O interstitial near the amorphous SiO2/amorphous InGaZnO4 interface, 5.7 Å into the amorphous InGaZnO4 from interface 1, bonded to 1 In + 1 O + 1 Zn at charge +2, bonded to 2 Ga + 1 In + 1 Zn at charge -2 / r2SCAN meta-GGA (remark: one site in one model; the glass itself may hold the carrier; the defect moves or rebonds away from this site; not converged with the cell's size; an unsure charge correction; its depth differs with its charge; the same calculation in HSE06 missed its lab check) / transition level above valence band of amorphous InGaZnO4 (+2/0): 0.35 eV
N interstitial near the amorphous Al2O3/amorphous InGaZnO4 interface, 1.1 Å into the amorphous InGaZnO4 from interface 1, bonded to 1 Ga + 2 O at charge +3, bonded to 1 Al + 1 Ga + 1 O + 1 Zn at charge -1 / HISS (remark: one site in one model; a metastable level in HSE06; the glass itself may hold the carrier; not converged with the cell's size; the same calculation in HSE06 missed its lab check) / transition level above valence band of amorphous InGaZnO4 (+3/+2): 3.08 eV
O vacancy with added S near the amorphous HfO2/amorphous InGaZnO4 interface, 0.0 Å into the amorphous HfO2 from interface 1 / HSE06 hybrid DFT (remark: one site in one model; the glass itself may hold the carrier; the defect moves or rebonds away from this site; includes a wider rearrangement of the stack; this method missed its lab check) / transition level above valence band of amorphous InGaZnO4 (+6/+4): 2.29 eV / transition level above valence band of amorphous InGaZnO4 (+6/0): 2.28 eV